{"compound": "HgInGaSe2S2", "space_group": "C2", "method": "r2SCAN meta-GGA", "G [GPa]": 19, "modulus of elasticity [GPa]": 49}